DFT results

Within PBEsol+SOC, Mn5B6 (Cmmm, orthorhombic) (no spin) is found to have a mean density of states in a window of roughly ±0.4 eV centred on EF of 1.066 states/eV per atom. Within LDA, FeRh2S4 (P-1, triclinic) is found to have a mean density of states in a window of roughly ±0.4 eV centred on EF of 0.598 states/eV per atom and a maximum site-projected spin moment of 0.877 μB. Ag8In2SnPbSb4 (Cmmm, orthorhombic) was studied in HSEsol (remark: doubtful), where its mean density of states in a window of roughly ±0.4 eV centred on EF equals 0.286 states/eV per atom. Within BEEF-vdW, MnFeGe2 (P4/mmm, tetragonal) (P4/mmm order with 33% unlike pairs) is found to have a mean density of states in a window of roughly ±0.4 eV centred on EF of 0.768 states/eV per atom, a DOS spin polarization near EF of -37.14 % and a maximum site-projected spin moment of 0.829 μB. Rh3CuZn4 (Cmcm, orthorhombic) was studied in PBEsol, where its mean density of states in a window of roughly ±0.4 eV centred on EF equals 0.338 states/eV per atom. Within HSE06, HfTi2PdNi3P4 (Pm, monoclinic) (+2% biaxial strain in the (001) plane, other dimensions held) is found to have a mean density of states in a window of roughly ±0.4 eV centred on EF of 0.179 states/eV per atom, a strain energy of 12.87 meV atom⁻¹ and a mean in-plane stress (negative in compression) of 7.001 GPa. Within GFN1-xTB (tight binding), TaSi5C6 (P-4m2, tetragonal) is found to have a mean density of states in a window of roughly ±0.4 eV centred on EF of 0.208 states/eV per atom, a G_Hill of 101.9 GPa, a modulus of elasticity (Hill average) of 258.7 GPa, a single-crystal elastic constant C11 of 346.7 GPa, a single-crystal elastic constant C12 of 71.99 GPa and a single-crystal elastic constant C13 of 133.6 GPa. Zr2PtNiSi4 (Cmc21, orthorhombic) was studied in r2SCAN, where its mean density of states in a window of roughly ±0.4 eV centred on EF equals 0.457 states/eV per atom. La6BiSe8 (Fm-3m, cubic) was studied in PBEsol, where its mean density of states in a window of roughly ±0.4 eV centred on EF equals 0.545 states/eV per atom. Within WC, Sc7Ni2Te2 (Imm2, orthorhombic) is found to have a mean density of states in a window of roughly ±0.4 eV centred on EF of 0.937 states/eV per atom. Mn2Ru5RhGa4 (Cm) (+2% biaxial strain in the (010) plane) was studied in r2SCAN (remark: not the ground state), where its mean density of states in a window of roughly ±0.4 eV centred on EF equals 0.608 states/eV per atom, its DOS spin polarization near EF equals 34.66 %, its maximum site-projected spin moment equals 3.526 μB, its strain energy equals 11.34 meV atom⁻¹ and its mean in-plane stress (negative in compression) equals 6.588 GPa. Within TASK, CrGaBr2F (P4/mmm, tetragonal) (spins ferromagnetic) is found to have a mean density of states in a window of roughly ±0.4 eV centred on EF of 0.141 states/eV per atom, a DOS spin polarization near EF of 99.96 % and a maximum site-projected spin moment of 3.888 μB.